First-principles data

According to HSE06, TaRh2B4 in Immm has a volume per atom of 9 Å3/atom.
At the vdW-DF2 level, Sb2STeSe in P2/m shows a volume per atom of 32 Å3/atom.
According to HISS, MgZn4Se2Te3 in R3m has a volume per atom of 27 Å3/atom.
At the PET-OMat-S+D3(BJ) (machine-learned potential) level, In4P3As in P-43m shows a volume per atom of 26 Å3/atom.
At the PBEsol level, FeSi-type cobalt monogermanide shows a volume per atom of 12 Å3/atom.
At the r2SCAN level, HfTa2V3C6 in P4/mmm shows a volume per atom of 10 Å3/atom.
At the r2SCAN+rVV10 level, Ti3Ag4 in I4/mmm shows a volume per atom of 17 Å3/atom.
According to vdW-DF2, SrAu2ZnSn in I-4m2 (remark: doubtful: it relaxed to a cell whose proportions differ from the given one's by over 8%) has a volume per atom of 27 Å3/atom.